{"compound": "AlBeNi₂", "space_group": "No. 225", "method": "r²SCAN", "ρ [g cm⁻³]": 6.15, "energy relative to competing phases [meV atom⁻¹]": 61, "E_coh [eV/atom]": 4.68, "DOS at EF [per eV per atom]": 0.51}
{"compound": "AlInAu", "space_group": "No. 166", "method": "r²SCAN", "ρ [g cm⁻³]": 9.06, "energy relative to competing phases [meV atom⁻¹]": 40, "E_coh [eV/atom]": 3.50, "DOS at EF [per eV per atom]": 0.28}
{"compound": "Na2Pt2Ge", "space_group": "C2/c", "method": "vdW-DF3-opt2", "ρ [g cm⁻³]": 8.22, "energy relative to competing phases [meV atom⁻¹]": 2, "DOS at EF [per eV per atom]": 0.25}
{"compound": "Zr₂SmLaO₇", "space_group": "No. 74", "method": "r²SCAN", "ρ [g cm⁻³]": 6.30, "energy relative to competing phases [meV atom⁻¹]": 2, "experiment": "(Sm0.5La0.5)2Zr2O7 (alloy, pyrochlore, Fd-3m): density 6.3699 g/cm³ (ceramic, theoretical density from XRD cell, X-ray lattice parameter)"}
{"compound": "AlCdCaKS₄", "space_group": "No. 7", "method": "r²SCAN", "ρ [g cm⁻³]": 2.88, "energy relative to competing phases [meV atom⁻¹]": 109, "E_coh [eV/atom]": 3.90}
{"compound": "BOF", "space_group": "Pbca", "method": "r²SCAN", "ρ [g cm⁻³]": 2.65, "energy relative to competing phases [meV atom⁻¹]": -12, "E_coh [eV/atom]": 6.06}
{"compound": "Cd₄BaSe₂S₃", "space_group": "No. 115", "method": "r2SCAN+rVV10", "ρ [g cm⁻³]": 5.22, "energy relative to competing phases [meV atom⁻¹]": 40, "E_coh [eV/atom]": 3.28}
{"compound": "AgNaSiS₃", "space_group": "No. 9", "method": "revTPSS", "ρ [g cm⁻³]": 3.09}